When Zn₃Cd₂SSe₄ in R3m, No. 160 (-4.5% biaxial strain parallel to (112̄0)) is calculated with HISS, the cell volume per atom is 23.1 Å3/atom.
When ordered Sr₀.₅Ca₀.₅O₂ in C2, No. 5 is calculated with DFT-PBEsol, the cell volume per atom is 13.6 Å3/atom.
We ran PET-MAD-S 1.6 (machine-learned potential) on ordered K₂S₀.₅Se₀.₅ in P4/mmm, No. 123 and found that its bulk elastic modulus is 19 GPa.
We ran CHGNet 0.3.0 (machine-learned potential) on Cd₄Zn₂SeTe₅ in P3m1, No. 156 (-3% biaxial strain parallel to (0001)) and found that its cell volume per atom is 32.1 Å3/atom.
When SrNbNO2 in P4mm is calculated with DFT (r2SCAN), the E_f is -2.58 eV per atom.
We ran DFT (r2SCAN) on Zn₅Hg₃S₅Se₃ in P3m1, No. 156 (-2.4% biaxial strain parallel to (0001)) and found that its cell volume per atom is 22.3 Å3/atom.
We ran DFT (r2SCAN) on AlCaF₆ in Fm3̄m, No. 225 (remark: doubtful) and found that its minimum optical phonon frequency ω_min at the Γ point (imaginary modes negative) is 37.55 1/cm.
We ran DFT (r2SCAN) on Ru₃Pd₃Ta₂Si₄ in I4/mmm, No. 139 and found that its cell volume per atom is 13.9 Å3/atom.